According to r2SCAN+rVV10, the (110) face of CsCl-type CuY has a surface energy σ of 1.33 J/m^2.
According to r2SCAN, the (013) face of orthorhombic CoMoP in Pnma has a surface energy σ of 2.36 J/m^2.
At the r2SCAN level, the (210) surface of rock-salt SnAs in Fm-3m shows a surface energy σ of 0.51 J/m^2.
At the r2SCAN level, the (331) face of cubic Ir2HfCa in Fm-3m shows a surface energy σ of 1.66 J/m^2.
According to r2SCAN, the (0001) face of trigonal Ga2Mn2Si in P-3m1 has a surface energy σ of 1.35 J/m^2.
According to r2SCAN, the (10-11) surface of W2AlC in P63/mmc has a surface energy σ of 1.99 J/m^2.
At the r2SCAN level, the (101) face of orthorhombic FeYB2 in Pnma shows a surface energy σ of 1.62 J/m^2.
According to r2SCAN, the (001) face of monoclinic In2HgCu2S5 in Cm has a surface energy σ of 0.46 J/m^2.
According to r2SCAN, the (010) face of monoclinic Ta12ScBi3O36 in Cm (remark: perhaps lowered by a distortion) has a surface energy σ of 0.90 J/m^2.
At the r2SCAN level, the (102) face of tetragonal Ni2MgSi2 in I4/mmm (spin-restricted) shows a surface energy σ of 1.37 J/m^2.
At the r2SCAN level, the (100) face of cubic Ru2ScLu in Fm-3m shows a surface energy σ of 2.05 J/m^2.
At the r2SCAN+rVV10 level, the (100) face of orthorhombic SnAuAg6 in Pmm2 shows a surface energy σ of 1.07 J/m^2.
According to r2SCAN, the (110) surface of Bi3AuO6 in P2/m has a surface energy σ of 0.40 J/m^2.
According to r2SCAN+rVV10, the (113) face of orthorhombic Ga2SrTe2Se2 in Cccm has a surface energy σ of 0.44 J/m^2.
At the r2SCAN level, the (11-2) face of monoclinic BiSn8Be8As12P3 in C2 (remark: may be polar) shows a surface energy σ of 0.83 J/m^2.
According to r2SCAN, the (101) face of tetragonal BeCd4Mg11Te16 in I-42m has a surface energy σ of 0.35 J/m^2.
At the r2SCAN level, the (01-18) face of rhombohedral Tm4N3S in R-3m shows a surface energy σ of 1.10 J/m^2.
According to r2SCAN, the (101) face of orthorhombic Ga2Au2Ba in Pnma has a surface energy σ of 0.72 J/m^2.
At the r2SCAN level, the (110) face of tetragonal W2Hf in I4/mmm shows a surface energy σ of 2.60 J/m^2.
At the r2SCAN level, the (0001) surface of LiPdSb in P63/mmc shows a surface energy σ of 0.46 J/m^2.
At the r2SCAN level, the (103) face of tetragonal BiPbTl2 in P4/mmm (remark: perhaps lowered by a distortion) shows a surface energy σ of 0.26 J/m^2.
According to r2SCAN, the (010) surface of LaMoN3 in C2/c has a surface energy σ of 0.95 J/m^2.
At the r2SCAN+rVV10 level, the (40-41) surface of PtICl in R-3m shows a surface energy σ of 0.17 J/m^2.
According to r2SCAN, the (10-11) face of trigonal AlLaTeO6 in P312 (remark: may be polar) has a surface energy σ of 1.35 J/m^2.